Calculated properties

At the r2SCAN meta-GGA level, cubic Li-Cu-Be compound LiCuBe$_{4}$ (F-43m, cubic) shows a magnetic moment of 0.0 μ_B/atom. At the r2SCAN meta-GGA level, hexagonal Pt-In-Al compound Pt$_{2}$InAl$_{2}$ (P6$_{3}$/mmc, hexagonal) shows a formation enthalpy of -0.8 eV/atom. According to r2SCAN meta-GGA, cubic strontium manganese vanadium oxide (Sr$_{2}$MnVO$_{6}$) (Fm-3m, cubic) has a formation enthalpy of -2.8 eV/atom. At the r2SCAN+rVV10 level, Cs2PtH2 (I4/mmm) shows a magnetic moment of 0.0 μ_B/atom. According to r2SCAN meta-GGA, cubic gold antimonide (AuSb$_{2}$) (Pa-3, cubic) has a calculated density of 9.58 g/cc, a decomposition energy (negative if stable) of -48 meV per atom, an E$_{coh}$ per atom of 2.90 eV/atom and a DOS(E$_{F}$) of 0.42 per eV per atom. In experiments on it, the density is 9.91 g/cm³ (aurostibite, calculated from lattice constant, X-ray). According to r2SCAN+rVV10, PbAcN (C2/m) has a cell volume per atom of 25 Å³ per atom. At the r2SCAN meta-GGA level, Ba4Cu3SbO12 (R-3m) shows a formation enthalpy of -1.8 eV/atom. According to r2SCAN meta-GGA, tetragonal thallium aluminum fluoride (Tl$_{2}$AlF$_{5}$) (P4/mmm, tetragonal) has a calculated density of 6.06 g/cc, a decomposition energy (negative if stable) of -3 meV per atom and an E$_{coh}$ per atom of 4.44 eV/atom.